Simulation summary

At the HSE06 level, monoclinic Cu2 Mg1 Se1 Sn1 Te3 in Cm shows a computed direct band gap of 0.939 eV and a hole eff. mass (directional harmonic avg.) of 0.257 m0.

According to PBEsol, hexagonal RbCuS (rubidium copper sulfide) in P6₃/mmc has an average volume per atom of 22.6 Å^3/atom.

At the PBEsol level, rhombohedral Sr₄SnTe₅ (strontium tin telluride) in R-3m shows an average volume per atom of 35.2 Å^3/atom.

At the r²SCAN level, rhombohedral Cl3 H4 N1 Pb1 in R3 (applied [1-100]–[0001] shear of +3.38%) shows an E_strain of 0.738 meV atom⁻¹ and a shear stress of 0.355 GPa.

At the HSE06 level, trigonal SrNi₂F₆ (strontium nickel fluoride) in P-31m (remark: doubtful) shows an electron effective mass m* of 6.50 m0.

At the HSE06 level, monoclinic Cd1 Pb3 S1 Se3 in Cm shows a computed direct band gap of 1.389 eV.

According to PBEsol, rhombohedral BaTaP₂ (barium tantalum phosphide) in R-3m has a C13 of 69.89 GPa, a C33 of 178.5 GPa, a C44 of 82.82 GPa, a ν_H of 0.261, a speed of sound (longitudinal, polycrystalline) of 4.717 km s⁻¹ and a transverse wave speed c_T in a polycrystalline solid of 2.683 km s⁻¹.

At the TM level, hexagonal C1 Sb1 Ti2 in P6₃/mmc shows a computed band-gap energy of 0.00 eV.